r2SCAN on r2SCAN+rVV10 geometries run on chlorinated rutile TiO2(110), with 2.6 terminal Cl and 2.6 bridging Cl per nm², C atom (bonded to 2 H, O and C) of intact adsorbed EtOH, surface coverage 0.87 nm⁻² finished: C Bader charge (ground state) = 0.43 e, Bader charge of C with the core hole (hole charge included) = -0.57 e, Bader electrons gained by the adsorbate upon core-hole creation (overestimates the charge transfer) = 0.16
r2SCAN+rVV10 run on α-cristobalite SiO2(101) surface with 4.9 single silanol groups per nm², loss peak (mostly the bend of OH bonded to Hf and Si) in the infrared difference spectrum (after less before, reacting groups only, field normal to the surface, 20 cm-1 line width) of the step O-HfCl3* + HCOOH → O-HfCl2(O2CH)* + HCl (earlier: HfCl4 binds at O-H and loses Cl as HCl), in-plane cell area of 1.6 nm² (remark: not checked against measurements; the product may have lower forms) finished: equivalent single-line IR intensity of the bleach (peak-height basis, per cell) = 130 km/mol
r2SCAN+rVV10 run on S-adsorbed Rh(100) (θ = 13.9 S/nm², initially adsorbate-free surface), removal of one surface atom as Rh(g), surface area of 1.15 nm² per cell (remark: not checked against measurements; a rebuilt layer, which a real surface needn't reach; an upper bound; r2SCAN+rVV10's magnetism here may be an artefact) finished: removal energy of the most easily removed site found, with surface species providing any ligands = 6.29 eV
HSE06 ΔSCF on r2SCAN+rVV10 geometries run on hydrogen-passivated Si(110) surface with one H per outermost Si atom, Ru atom (bonded to 4 O) of intact adsorbed RuO4, surface coverage 0.80 nm⁻² (remark: not checked against measurements; at best metastable, as a reacted form is lower; a bond of the surface opens; less sure, as electrons probably drifted into a level that the hole pulls down; less sure for a transition metal in a compound) finished: Ru 3d5/2 CLS relative to Ru coordinated to 4 O in an isolated RuO4 molecule = -6.80 eV
PBEsol on r2SCAN geometries run on cubic zirconium carbide (ZrC) (Fm-3m), gold diffusion via vacancies, replacing zirconium, with a zirconium-site vacancy as its partner (remark: not checked against measurements) finished: solute–vacancy binding energy (positive = attractive) = 3.95 eV
DD-PBE0 on HSE06 geometries run on monoclinic hafnium oxide (P21/c), yttrium–yttrium defect pair (Y(Hf)–Y(Hf)), charge -1, spin 1/2, about C1 symmetry, nucleus: O with 2 Hf at 2.00 to 2.09 Å and 1 Y at 2.17 Å, 2.82 Å from the atom with the most spin (remark: a lower, rearranged state exists) finished: ¹⁷O isotropic hyperfine coupling constant = -5.11 MHz, uniaxial hyperfine constant b of the oxygen-17 nucleus (A∥ = a + 2b) = -5.11 MHz, nuclear quadrupole coupling constant of ¹⁷O = 1.37 MHz, Voronoi atomic spin population ρ = 0.028 electrons
DFT-LDA run on wurtzite-type ZnO containing Ga at 12.5% of cation sites and charge-balancing cation vacancies at 6.25% of cation sites, σ = 0, Zn39Ga6O48 SQS (one configuration), homogeneous P reversal, wurtzite → h-BN-like → inverted wurtzite finished: P_s along c (ΔP/2) = 82.9 μC cm⁻²
HSE06 on r2SCAN geometries run on amorphous In-Zn oxide (In:Zn = 1:5), Zn atom (with a share of the trapped electrons; neighbours O at 1.98, 2.08 and 2.16 Å; nearest metal Zn at 2.58 Å; 1.58 Å from the defect) at an O vacancy with one H 2.2 Å away (charge -1; as H on metal; the missing O was bonded to 4 Zn; the metals nearest to the vacant site are Zn at 1.6 Å, Zn at 1.6 Å, Zn at 1.9 Å, Zn at 2.3 Å and Zn at 3.4 Å) (remark: such values missed their lab check; a learned potential made the glass; it may ionize in a larger cell; metals trap two of the electrons, and in HSE06 such forms are almost never as stable as charge +1) finished: ⁶⁷Zn quadrupole coupling constant (C_Q) = -18.7 MHz, quadrupole asymmetry parameter η = 0.45
optB88-vdW//rev-vdW-DF2 run on the reaction SiH3N(CH3)2* → N(CH3)2* + SiH3* on Co/Si-terminated CoSi(100) precovered with 8.5 Cl per nm², 1.17 nm² cell (remark: the same calculation in rev-vdW-DF2 missed its lab check on clean surfaces' barriers; the surface itself rearranges; the layer rearranges into a higher form than its reference, and a lower one may exist; a lower path, on which other bonds change too, may exist; only an estimate, as no saddle converged) finished: activation energy from the adsorbed reactant = 3.97 eV, E_TS relative to the gas-phase reactant = 3.42 eV
harmonic transition-state theory on RPBE//rev-vdW-DF2 run on the reaction SiH3N(CH3)2* → SiH2N(CH3)2* + H* on Si-terminated PtSi(011) (axes b < a < c) precovered with 6.3 Cl per nm², 1.58 nm² cell (remark: may be too fast, as any rise to the separated fragments isn't counted; the reactant is unbound in this method, so this means little) finished: log10 of the forward rate constant in s⁻¹ at 200 °C = -13.3, log10 of the forward rate constant in s⁻¹ at 300 °C = -9.2, log10 of the forward rate constant in s⁻¹ at 400 °C = -6.3
r2SCAN+rVV10 run on (111)-oriented SrF2 surface, reaction Sr* + F* + NH3(g) → Sr(NH2)* + HF(g) at a top Sr atom (originally bonded to 7 F), surface area of 1.29 nm² per cell (remark: not checked against measurements) finished: reaction energy for uptake of the ligand = 2.04 eV
r2SCAN meta-GGA run on amorphous InGaZnO4, Zn atom (bonded to 5 O; 3.20 Å from the defect) at an O vacancy holding one H (charge -1; as H on metal; the missing O was bonded to 2 In and 1 Zn; nearest metals In at 1.8 Å, In at 1.9 Å, Zn at 2.2 Å, Ga at 2.8 Å and Ga at 3.0 Å) (remark: not checked against measurements; a learned potential made the glass; the structure isn't a minimum in HSE06; it may ionize in a larger cell; metals trap two of the electrons, and in HSE06 such forms are almost never as stable as charge +1; without the cell's charged background, about 0.2 eV higher per unit of positive charge; with the core hole its sign may differ) finished: initial-state zinc 1s core-electron binding energy minus its mean value in the film without defects = -0.21 eV, initial-state Zn 1s core-level binding energy shift relative to the same atom in the defect-free structure = 0.02 eV
optB88-vdW//rev-vdW-DF2 run on the reaction TiF4(g) + 4 SiH2Cl2(g) → TiSi2(s) + 2 SiF2(g) + 8 HCl(g) (remark: this method missed its lab check, putting depositions too far uphill) finished: ΔE_rxn (electronic) = 8.49 eV, thermodynamic driving force as ΔG of reaction at 200 °C, each gas at 1 bar = 5.19 eV, thermodynamic driving force as ΔG of reaction at 300 °C, each gas at 1 bar = 4.55 eV, thermodynamic driving force as ΔG of reaction at 400 °C, each gas at 1 bar = 3.90 eV
DFT-LDA run on orthorhombic Pca2_1 Hf0.5Zr0.5O2 with La and Ti on 12.5% and 6.25% of the cation sites and compensating V_O on 3.12% of the O sites, cell and ions relaxed to zero stress, single Hf13Zr13La4Ti2O62 SQS cell, single-domain state, 1 along the long axis, 3 along P measured from the fluorite phase (remark: not checked against measurements; the polar phase is strongly distorted) finished: elastic constant C44 = 62 GPa, elastic constant C55 = 55 GPa, elastic constant C66 = 79 GPa
r2SCAN on r2SCAN+rVV10 geometries run on hydroxylated α-Al2O3(0001) slab carrying 15.3 bridging OH groups per square nanometer of surface, Sb atom (in C4H12N2Sb; bonded to 2 N, and to O of the surface) of the adsorbed product of the step O-H* + Sb(NMe2)3 → O-Sb(NMe2)2* + HNMe2, surface coverage 0.73 nm⁻² (remark: the product may have lower forms; less sure, as electrons probably drifted into a level that the hole pulls down) finished: Bader charge of Sb with the core hole (hole charge included) = 2.05 e, Bader electrons gained by the adsorbate upon core-hole creation (overestimates the charge transfer) = 0.28
r2SCAN ΔSCF on r2SCAN+rVV10 geometries run on bare TiN(100), N atom (in C4H13N2Si; bonded to 2 C and Si, and to Ti of the surface) of the adsorbed product of the step SiH(NMe2)3 → SiH(NMe2)2* + NMe2*, coverage 0.86 per nm² (remark: not checked against measurements; the program warned about the relaxation's electronic state; the product may have lower forms) finished: initial-state part of the N 1s shift (relative to N bonded to 2 C and Si in gaseous SiH(NMe2)3, after adding the adsorbate-free surface's work function) = 0.47 eV
rev-vdW-DF2 run on the transition state for diffusion of O into the Ru(0001) surface, the most weakly bound atom of an adsorbed layer of 10.5 O atoms/nm² (6 per cell), with the others left on the surface, between its most stable site on the surface and that up to 2.15 Å deep finished: O height above the topmost atoms of the clean surface = -0.14 Å, shortest O–Ru distance = 1.94 Å, nearest-neighbor O–O distance between this atom and the rest of the layer = 2.62 Å, q_Bader(O) = -0.91 e
HSE06 on r2SCAN geometries run on amorphous Ga-Zn mixed oxide with a molar Ga-to-Zn ratio of 5:1, O atom (bonded to 3 Ga at 1.83 to 2.09 Å), defect-free, melt-quenched sample 8 (remark: such values missed their lab check; a learned potential made the glass) finished: ¹⁷O quadrupolar coupling constant C_Q = 5.13 MHz
PBEsol on HSE06 geometries run on 3C-silicon carbide, manganese substitutional on silicon (Mn(Si)), 3C polytype, charge -2, spin 5/2, about Td symmetry, nucleus: Si with 4 C at 1.82 to 1.90 Å, 3.08 Å from the atom with the most spin, mean of 12 alike (remark: the isotropic part lacks core polarization) finished: ²⁹Si isotropic hyperfine coupling constant = -4.88 MHz, ²⁹Si dipolar hyperfine coupling T (A∥ = a_iso + 2T) = -0.34 MHz
transition-state theory on r2SCAN+rVV10 run on β-Si3N4(0001) with 6.0 NH2 and 6.0 NH per nm², reaction Ta-N-H* + Si2Cl6 → Ta-N-Si(SiCl3)Cl2* + HCl (next cycle's ligand exchange; following N-H* + TaCl5 → N-TaCl4* + HCl and then N-TaCl4* + NH3 → N-TaCl3(NH2)* + HCl and then N-TaCl3(NH2)* + NH3 → N-TaCl2(NH2)2* + HCl and then N-TaCl2(NH2)2* + NH3 → N-TaCl(NH2)3* + HCl and then N-TaCl(NH2)3* + NH3 → N-Ta(NH2)4* + HCl; the grafted Ta is bonded to one NH of the surface; SiCl3 = trichlorosilyl), 1.50 nm² cell (remark: this method missed its lab check on barriers; a higher saddle may lie on the way) finished: log10(r/s⁻¹) per free site from the gas at 1 Torr and 300 °C = 2.4, log10(r/s⁻¹) per free site from the gas at 1 Torr and 400 °C = 2.0, log10 of the first-order rate constant in s⁻¹ for barrier crossing from the adsorbed state at 100 °C = -1.7, log10 of the first-order rate constant in s⁻¹ for barrier crossing from the adsorbed state at 200 °C = 1.4, log10 of the first-order rate constant in s⁻¹ for barrier crossing from the adsorbed state at 300 °C = 3.4, log10 of the first-order rate constant in s⁻¹ for barrier crossing from the adsorbed state at 400 °C = 4.9
B3LYP-D4/C-PCM run on aqueous silicon–hydrogen bond oxidation in the Si(SiH3)(OH)2–H cluster model of Si with H2SO5 as the oxidizer, nonconcerted oxidation, 3 additional explicit H₂O, 1 M preformed etchant complex (remark: this method missed its lab check) finished: ΔG(lower → upper point) at T = 25 °C using the barrier-determining pair from ωB97M-V = 72.9 kJ mol⁻¹
harmonic transition-state theory on r2SCAN+rVV10//rev-vdW-DF2 run on reaction HCOOH* → CHOH* + O* on Mo(110) with 1.1 toluene per nm² preadsorbed, in-plane cell area 1.75 nm² (remark: the same calculation in rev-vdW-DF2 missed its lab check on clean surfaces' barriers) finished: log10 of the forward rate constant in s⁻¹ at 200 °C = 8.1, log10 of the forward rate constant in s⁻¹ at 300 °C = 9.0, log10 of the forward rate constant in s⁻¹ at 400 °C = 9.6, log10 of the reverse rate coefficient in s⁻¹ per surface site at 300 °C, for unit coverages of the reacting species = -2.8
DD-PBE0 on HSE06 geometries run on tetragonal hafnium silicate (HfSiO4) (I41/amd), titanium–phosphorus defect pair (Ti(Hf)–P(Si)), charge -2, spin 1/2, about C1 symmetry, nucleus: Ti with 7 O at 2.05 to 2.55 Å, part of the defect and with the most spin (remark: transition-metal guests' couplings missed their lab check; the orbital term is left out, and may be large) finished: axial component of the ⁴⁷Ti hyperfine tensor, (A∥ − a_iso)/2 = 18.5 MHz
r2SCAN+rVV10//rev-vdW-DF2 run on the reaction AlH3(N(CH3)3)* → AlH3* + N(CH3)3* on Al-terminated γ-TiAl(110) precovered with 6.6 I per nm², 1.37 nm² cell (remark: the same calculation in rev-vdW-DF2 missed its lab check on clean surfaces' barriers; the surface itself rearranges; the layer rearranges into a higher form than its reference, and a lower one may exist; may include a further rebuilding of the surface; any barrier to entering the layer is left out; no saddle, and the path may rise further; the slab's lower magnetic state isn't used) finished: maximum energy along the proposed reaction path, relative to the gas-phase reactant = -0.12 eV
RPBE//rev-vdW-DF2 run on the reaction TiF4* → TiF3* + F* on Al-terminated Al3Ti(110) precovered with 7.1 CH3 per nm², 1.4 nm² cell (remark: the surface itself rearranges; the layer rearranges into a lower form than its reference; an adsorbed state may be short-lived; the layer has a lower arrangement that the search missed; counts from the reactant's rearranged layer; the top may be too high, as its layer is in a higher form than the reactant's; the search may have missed a lower arrangement of the layer; the layer is metastable; the reactant is unbound in this method, so this means little) finished: activation energy from the adsorbed reactant = 1.27 eV
DFT (PBEsol) run on Ni (Fm-3m), free-standing 0.2 nm thick (111) film, 1 atomic layer, 300 K, current along [10-1] (remark: not checked against measurements) finished: G_ball/W = 7.38 G₀/nm, ballistic conductance per unit area = 2.86 ×10¹⁵ S/m², ratio of ballistic conductance per cross-sectional area to that of the bulk = 1.50, conductivity relative to bulk at the same constant relaxation time = 2.02, majority-spin ballistic conductance fraction G_maj/(G_maj + G_min) = 23 %
r2SCAN+rVV10 run on O vacancy near the interface of amorphous SiO2 on monolayer MoS2, at a depth of 5.5 Å in amorphous SiO2 from interface 2, 2-fold coordinated by Si (remark: one site in one model; not converged with the cell's size; the same calculation in HSE06 missed its lab check) finished: effective correlation energy U_eff at charge state +1 = -1.56 eV
PBE0-D3(BJ)/SMD//B3LYP-D4 run on acidic hydrolysis of SiF3-H with H3O⁺ in aqueous solution (Si–H bond scission), microsolvated by 3 extra waters, 1 mol/L etchant, associative route, not the most favorable path found (remark: this method missed its lab check; probably too high, as the hydronium must stay beside the bond) finished: Gibbs energy of activation at 25 °C taken as the largest increase from the reactants or any preceding minimum = 98.4 kJ mol⁻¹
B3LYP-D4/C-PCM run on second saddle point on the aqueous acid-hydrolysis pathway of the Si-N bond in SiF3-N(SiH3)2, a Si3N4 cluster model, with H3O⁺, 1 further explicit water, etchant at 1 mol/L, associative path; at this point: H transfer finished: length of the Si–N bond to the leaving group = 1.766 Å, imaginary frequency (absolute value) = 792 cm^-1
r2SCAN meta-GGA run on tetragonal ditungsten nitride (W2N) (I41/amd), free-standing [100] nanowire (d = 0.46 nm), longitudinal transport at 300 K, one 6-atom W4N2 unit per period (remark: not checked against measurements; magnetic here, unlike the bulk, perhaps spuriously; another spin state competes) finished: ballistic conductance = 2.42 G₀, ballistic conductance per unit area = 1.11 ×10¹⁵ S/m², ratio of ballistic conductance per cross-sectional area to that of the bulk = 1.26, conductivity relative to bulk at the same constant relaxation time = 1.67, majority-spin ballistic conductance fraction G_maj/(G_maj + G_min) = 41 %
LAK on r2SCAN geometries run on amorphous Ga-Zn mixed oxide with a molar Ga-to-Zn ratio of 1:2, O atom (bonded to 1 Ga and 2 Zn; 2.62 Å from the defect) at an O vacancy with one H 3.8 Å away (charge -1; as H on metal; the missing O was bonded to 2 Ga and 1 Zn; the metals nearest to the vacant site are Zn at 1.7 Å, Ga at 1.8 Å, Zn at 2.1 Å, Zn at 2.4 Å and Zn at 2.8 Å) (remark: such values missed their lab check; a learned potential made the glass; metals trap two of the electrons, and in HSE06 such forms are almost never as stable as charge +1) finished: ¹⁷O quadrupolar coupling constant C_Q = 3.73 MHz
RPBE//rev-vdW-DF2 run on reaction Ir(hfac)(CO)2* → Ir(hfac)(CO)* + CO* on Ir(211) precovered with 4.4 Al per nm², 1.82 nm² cell, hfac: hexafluoroacetylacetonate finished: E_TS relative to the gas-phase reactant = -2.81 eV